r²SCAN run on 4H-silicon carbide, Be–P defect pair (Be_Si–P_C), in its lowest form at each charge (remark: the spin is unsure; not checked against measurements) finished: trap level Et − Ev (1+/0) = 0.03 eV, pressure coefficient of ε(+1/0) − EV = 4 meV/GPa, shift per unit pressure of the (+1/0) trap depth measured from the conduction band edge, EC − ET = -2 meV/GPa
r²SCAN on r²SCAN+rVV10 geometries run on amorphous Si₃N₄ with areal densities of 4.3 × 10¹⁴ NH₂/cm² and 4.3 × 10¹⁴ NH/cm², C atom (in a molecule with no bond to the surface; bonded to 2 H, O and C) of intact adsorbed EtOH, coverage 0.86 per nm² (remark: one small patch, and a learned potential made the glass; the surface is metastable, as it has a lower form) finished: Bader charge on C in the ground state = 0.56 e, final-state partial charge on C from Bader analysis, including the charge of the core hole = -0.56 e, adsorbate Bader electron gain in the core-hole state (overstates charge transfer) = 0.08
GGA-PBEsol run on Pd in Fm-3m, in tension along [100], other stresses relaxed finished: true stress at 1% tensile strain = 0.90 GPa, true stress at 2.5% tensile strain = 2.33 GPa, true stress at 5% tensile strain = 4.78 GPa
HISS run on Si vacancy with N in place of C beside it near the interface of nitrided SiO2 on the polar faces of 4H-SiC, 3.2 Å into the 4H-SiC from interface 1, the Si face, (0001), of 4H-SiC against nitrided SiO2 (remark: one site in one model; the same calculation in HSE06 missed its lab check) finished: trap energy ET − EV for the -1/-2 transition, with EV of 4H-SiC = 2.58 eV, trap energy ET − EV for the -2/-3 transition, with EV of 4H-SiC = 3.19 eV
r²SCAN run on amorphous In-Ga-Zn oxide (In:Ga:Zn = 2:3:1), O atom (bonded to 2 Ga and 1 Zn; 2.97 Å from the defect) at an O vacancy holding one H (charge +1; as H on metal; the missing O was bonded to 2 Ga and 1 Zn; nearest metals Ga at 1.7 Å, Ga at 1.7 Å, Zn at 2.6 Å, Ga at 3.5 Å and Zn at 3.5 Å) (remark: such values missed their lab check; a learned potential made the glass; includes a lasting rearrangement of the glass) finished: oxygen-17 quadrupolar coupling C_Q = 5.23 MHz, EFG asymmetry parameter η = 0.46
r²SCAN+rVV10 run on a Si dangling bond (backed by three O) near the interface of SiO2 on Si(001), 3.1 Å into the amorphous SiO2 from interface 1, total charge 0, reaction: Si• + NH3 → Si-NH2 + H (remark: one path at one site in one model; the bonds that change differ from those named; not checked against measurements) finished: energy at the top of the minimum-energy path relative to the unreacted neutral dangling bond and isolated NH₃ = -0.38 eV
optB88-vdW//rev-vdW-DF2 run on the reaction 5 Mo(CO)6(g) + 3 SiCl4(g) + 6 H2(g) → Mo5Si3(s) + 30 CO(g) + 12 HCl(g) (remark: this method missed its lab check, putting depositions too far uphill) finished: electronic contribution to the reaction energy = 32.09 eV, Gibbs reaction energy at 200 °C, all gases at 1 bar each = 10.95 eV, Gibbs reaction energy at 300 °C, all gases at 1 bar each = 6.88 eV, Gibbs reaction energy at 400 °C, all gases at 1 bar each = 2.87 eV
RPBE//rev-vdW-DF2 run on reaction Si3H8* → SiH3SiHSiH3* + H* on Si-terminated C54-TiSi2(111) precovered with 3.9 (Cp) per nm², 1.82 nm² cell (remark: the layer has a lower arrangement that the search missed; the surface itself rearranges; the layer rearranges into a higher form than its reference, and a lower one may exist; the barrier may be too low, as DFT didn't follow the whole path; the clean surface was searched harder than the layer; it binds differently on the clean surface; the clean surface's cell may differ in width; the clean surface's value is doubtful) finished: ETS(covered) − ETS(clean), both relative to the gas phase = 2.70 eV
PBE0-D3(BJ)/SMD//B3LYP-D4 run on the aqueous cleavage of the Si-O bond of Si(OH)3-OSiH3 (a cluster model of SiO2) by H3PO4, 1 further explicit water, etchant at 1 mol/L, an alternative to the lowest path found, associative path (remark: this method missed its lab check) finished: ΔG‡ at 25 °C (maximum rise in G from the reactants or any prior minimum) = 73.7 kJ mol⁻¹
rev-vdW-DF2 run on elementary step CH₃C(CH₂)NC(CH₂)NC(CH₂)CH₃* → CH₃C(CH)NC(CH₂)NC(CH₂)CH₃* + H* on the Al/Cu-terminated η2-CuAl(001) surface, with cell axes ordered b < c < a (remark: not checked against measurements) finished: reaction energy with each species adsorbed separately = 0.02 eV
r²SCAN with HSE06 band edges run on ordered Ga₀.₁₂₅Al₀.₈₇₅N in Cm, Ar in an interstitial position (Arᵢ), an ordered alloy, with the pure elements as reservoirs (remark: a lower state may be missing; not checked against measurements) finished: formation energy with the Fermi level at midgap = 9.82 eV, preferred defect charge q with the electron chemical potential at mid-gap = 0.00 e
rev-vdW-DF2//r²SCAN+rVV10 run on Cl₂/m-HfO₂(001) (clean surface), coverage 0.95 per nm², intact (remark: not checked against measurements; partly dissociated, with a bond stretched by over 18%; the surface is metastable, as it has a lower form; at best metastable, as a reacted form is lower in r2SCAN+rVV10; a bond of the surface opens) finished: E_ads (negative for stable adsorption) = -0.84 eV
G0W0@ωB97X-D3(BJ)//ωB97X-D3(BJ) run on gaseous Zr(MeCp)2(OMe), name: methoxobis(methylcyclopentadienyl)zirconium (remark: not checked against measurements) finished: binding energy of occupied level 7 counted down from the HOMO, degenerate levels counted once = 10.1 eV, binding energy of occupied level 8 counted down from the HOMO, degenerate levels counted once = 12.2 eV, binding energy of occupied level 9 counted down from the HOMO, degenerate levels counted once = 12.3 eV, binding energy of occupied level 10 counted down from the HOMO, degenerate levels counted once = 12.6 eV, binding energy of occupied level 11 counted down from the HOMO, degenerate levels counted once = 13.1 eV, binding energy of occupied level 12 counted down from the HOMO, degenerate levels counted once = 13.4 eV
HSE06-D3(BJ)//r²SCAN+rVV10 run on ZrF₄ bulk in C2/c, etch reaction ZrF4(s) + 4 Htfac(g) → Zr(tfac)4(g) + 4 HF(g) (tfac = trifluoroacetylacetonate) (remark: only r2SCAN+rVV10 has a lab check's verdict) finished: overall reaction energy, normalized per atom removed = 2.16 eV
HSE run on interstitial H in the near-interface region of the Al₂O₃/Al₀.₂₅Ga₀.₇₅N(0001) system, 4.6 Å into the amorphous Al2O3 from interface 2, the N face, (000-1), of Al0.25Ga0.75N against Al2O3, bonded to 1 O at charge +1, bonded to 1 Al at charge -1 (remark: one site in one model; one charge is only metastable; its depth differs with its charge; this method missed its lab check) finished: (+1/0) charge transition level above the VBM of Al₀.₂₅Ga₀.₇₅N = 4.93 eV, Ec − E(+1/0), Al₀.₂₅Ga₀.₇₅N = -1.22 eV, defect level (+1/0) above EV of a-Al₂O₃ = 5.59 eV, (+1/0) charge transition level below the CBM of amorphous Al₂O₃ = -0.15 eV
transition-state theory with Eckart tunneling on r²SCAN-D4//ωB97X-D3(BJ) run on formation of SiH(CH₂)(CH₃)₂ and NH₃ from SiH(CH₃)₃ and NH₂ via gas-phase abstraction finished: log₁₀[k∞(100 °C)/(cm³ molec⁻¹ s⁻¹)] = -14.1, log₁₀[k∞(200 °C)/(cm³ molec⁻¹ s⁻¹)] = -13.9, log₁₀[k∞(300 °C)/(cm³ molec⁻¹ s⁻¹)] = -13.7, log₁₀[k∞(400 °C)/(cm³ molec⁻¹ s⁻¹)] = -13.6